Simulation summary

r2SCAN+rVV10 predicts that EuHgSnS4 (Ama2) has an electron density of states mass of 0.58 m_e, an effective density of conduction states at 300 K of 1.1e+19 per cm³, a distance to the next conduction band of its spin of 0.01 eV, a hole density of states mass of 45 m_e, an effective density of valence states at 300 K of 7.6e+21 per cm³ and a distance to the next valence band of its spin of 0.00 eV.

r2SCAN+rVV10 predicts that CaNi₄Bi₁₂ (Im3̄, No. 204) has a field gradient's asymmetry (Bi) of 0.40, a quadrupole coupling size (Bi) of 229 MHz and a highest NQR line (Bi) of 37.7 MHz.

r2SCAN+rVV10 gives Y4TeS2 (R-3m) a states at the Fermi level per eV per atom of its element (Y 4d) of 0.48, a states at the Fermi level per eV per atom of its element (Te 5s) of 0.003, a states at the Fermi level per eV per atom of its element (Te 5p) of 0.042 and a states at the Fermi level per eV per atom of its element (S 3p) of 0.051.

r2SCAN gives Na2CuCl4 (C2/m) a distance to the next valence band of its spin of 0.08 eV.

r2SCAN+rVV10 gives Na4BaSb2 (R-3m) a field gradient Vzz (Ba) of 1.18 ×10²¹ V/m², a field gradient's asymmetry (Ba) of 0.00, a quadrupole coupling size (Ba) of 6.74 MHz, a highest NQR line (Ba) of 3.37 MHz, a field gradient Vzz (Sb) of 2.54 ×10²¹ V/m² and a field gradient's asymmetry (Sb) of 0.00.

r2SCAN+U+rVV10 predicts that Ba2MnI6 (P21/c) has a formation energy of -1.7 eV per atom.

r2SCAN gives Ag₂CuZnF₆ (P2₁/c, No. 14) a bulk modulus of 80 GPa.

r2SCAN predicts that Ba₂YPt₄Sn₃ (P4̄m2, No. 115) has a mean Bader basin volume (Ba) of 26.0 Å³, a mean Bader basin volume (Y) of 16.5 Å³, a mean Bader basin volume (Pt) of 28.5 Å³ and a mean Bader basin volume (Sn) of 22.4 Å³.